Calculated properties

According to r2SCAN + Boltzmann transport, CoYSi2 in #63 (remark: this method missed its lab check) has a phonon-limited resistivity at 673 K (along a) of 50.7 μΩ cm, a phonon-limited resistivity at 673 K (along b) of 178 μΩ cm, a phonon-limited resistivity at 673 K (along c) of 39.1 μΩ cm and a phonon-limited resistivity at 673 K (averaged over directions) of 58.9 μΩ cm.